Calculations on a surface Ir atom (bonded to 9 Ir, and to N of the adsorbate; 0.1 Å above the adsorbate-free surface's top heavy atom; one of 2 alike) beside intact adsorbed benzotriazole on bare Ir(111) (coverage 0.98 per nm²) with PBEsol ΔSCF on r2SCAN+rVV10 geometries (remark: its lab check passed, but had no case like this) yield an Ir 4f7/2 binding energy (referenced to the Fermi level, calibrated to one measured line) of 60.57 eV and a binding energy offset of the iridium 4f7/2 photoemission peak from the substrate's own peak of -0.24 eV.